crystal & space group & case & theory & remark & result \\
\hline
tetragonal MnPd$_{8}$ & I4/mmm, tetragonal & spin-paired calculation & LDA & - & average DOS within approximately ±0.4 eV of the Fermi level 1.790 states/eV per atom \\
In2WO6 & I-42m & - & mTASK & - & theoretical smallest valence-to-conduction band gap at the same k-point 3.985 eV \\
trigonal Sb$_{3}$Ga$_{3}$P$_{2}$As$_{4}$ & P3m1, trigonal & - & mTASK & - & theoretical band gap 0.0 eV \\
tetragonal CaPd$_{2}$Sn$_{2}$ & I4/mmm, tetragonal & - & LDA & - & average DOS within approximately ±0.2 eV of the Fermi level 0.508 states/eV per atom \\
tetragonal Y$_{5}$CoPd$_{4}$ & P4/mmm, tetragonal & - & PET-OMat-S (machine-learned potential) & - & shear modulus (VRH average) 32.59 GPa; polycrystalline Young's modulus (Hill) 87.07 GPa; c$_{11}$ 135.7 GPa; c$_{12}$ 60.96 GPa; c$_{13}$ 66.79 GPa; c$_{33}$ 135.5 GPa \\
monoclinic In$_{3}$GaAl$_{2}$Sb$_{5}$P & Cm, monoclinic & - & LDA & doubtful: it includes the strain energy of another functional's geometry & enthalpy of formation -0.1 eV/atom \\
orthorhombic TlAlO$_{2}$ & Ima2, orthorhombic & in the TlGaO$_{2}$ lattice & r²SCANh & - & theoretical smallest valence-to-conduction band gap at the same k-point 3.894 eV \\
tetragonal Ti$_{2}$TaSn & P4$_{2}$/mmc, tetragonal & ε$_{biax}$ = +1% in the (001) plane & r²SCAN+SOC & - & average DOS within approximately ±0.2 eV of the Fermi level 1.533 states/eV per atom; strain energy per atom 3.184 meV per atom; mean in-plane stress σ$_{∥}$ (positive = tensile) 2.641 GPa \\